DFT results

Within rev-vdW-DF2, the reaction Ta(NH)I3* → Ta(NH)I2* + I* on N-terminated ε-TaN(10-11) (remark: an earlier saddle may be higher; a reactant or product has no intact minimum) is found to have a Ta-I bond length in the transition state (breaking bond) of 3.79 Å, a transition-state imaginary-mode wavenumber with immobile slab atoms, sign dropped of 4 cm-1 and a net QTAIM charge on the adsorbate in the transition state of -0.64 e.